{"compound": "trigonal Ge2Bi2Se5", "space_group": "P-3m1, No. 164", "system": "two-dimensional structure, thickness 1 layer", "method": "MS0", "calculated smallest direct gap [eV]": 0.913}
{"compound": "triclinic RbSbF3Br", "space_group": "P-1, No. 2", "method": "r2SCAN meta-GGA", "calculated smallest direct gap [eV]": 4.356}